Simulation summary

WSBr2I2 [P1]; rev-vdW-DF2; ρ_calc 5.143 g/cc; mean NN distance 2.421 Å; length of lattice vector a 6.732 Å; cell length b 6.821 Å; unit-cell parameter c 9.753 Å; S-site bond length averaged over the 2 nearest neighbours 2.659 Å
CoRu2Pd [P4/mmm]; DFT-PBEsol; ρ_calc 11.89 g/cc; mean NN distance 2.553 Å; length of lattice vector a 2.620 Å; unit-cell parameter c 7.472 Å; Ru-site bond length averaged over the 12 nearest neighbours 2.629 Å
Rb2HgF6 [Fm-3m]; DFT (r2SCAN); ρ_calc 5.049 g/cc; mean NN distance 2.305 Å; length of lattice vector a 8.612 Å; Rb-site bond length averaged over the 12 nearest neighbours 3.045 Å
Ca4Pd3PtZn2 [C2]; DFT (r2SCAN); ρ_calc 6.338 g/cc; mean NN distance 2.744 Å; length of lattice vector a 9.671 Å; cell length b 5.732 Å; unit-cell parameter c 8.465 Å; conventional unit cell angle β 115.9 degrees
Ru4IrCoSi2 [P-4m2]; DFT (r2SCAN); ρ_calc 11.10 g/cc; mean NN distance 2.490 Å; length of lattice vector a 4.398 Å; unit-cell parameter c 5.502 Å; Ru-site bond distance averaged over the first neighbor shell 2.747 Å
AlB2N2P [P3m1]; DFT (r2SCAN); ρ_calc 3.161 g/cc; mean NN distance 1.747 Å; length of lattice vector a 2.987 Å; unit-cell parameter c 7.316 Å; P-site bond length averaged over the 4 nearest neighbours 1.899 Å
Pd4Cu3Ga [Cmmm], Cmmm order with 33% unlike pairs; DFT-PBEsol; ρ_calc 10.78 g/cc; mean NN distance 2.569 Å
Co3Au2AgPb2 [Amm2]; DFT (r2SCAN); ρ_calc 12.16 g/cc; mean NN distance 2.588 Å; length of lattice vector a 4.206 Å; cell length b 5.959 Å; unit-cell parameter c 11.91 Å; Co-site bond distance averaged over the first neighbor shell 2.716 Å
ordered EuLaSb0.75As0.25 [Amm2]; DFT-PBEsol; ρ_calc 7.315 g/cc; mean NN distance 3.159 Å; length of lattice vector a 6.456 Å; cell length b 6.450 Å; unit-cell parameter c 17.48 Å; Eu-site bond distance averaged over the first neighbor shell 3.578 Å
Nb8Ni [I4/mmm]; DFT (r2SCAN); ρ_calc 8.606 g/cc; mean NN distance 2.781 Å; length of lattice vector a 9.632 Å; unit-cell parameter c 3.336 Å; Ni-site bond length averaged over the 8 nearest neighbours 2.772 Å
Ag3VO4 [Imm2]; DFT-PBEsol; ρ_calc 5.878 g/cc; mean NN distance 1.882 Å; length of lattice vector a 6.936 Å; cell length b 7.083 Å; unit-cell parameter c 5.043 Å; Ag-site bond distance averaged over the first neighbor shell 2.376 Å
C4H4Cl2 [P-1]; HSE06+D3; ρ_calc 1.470 g/cc; mean NN distance 1.209 Å; length of lattice vector a 4.221 Å; cell length b 5.563 Å; unit-cell parameter c 11.91 Å; Cl-site bond distance averaged over the first neighbor shell 1.710 Å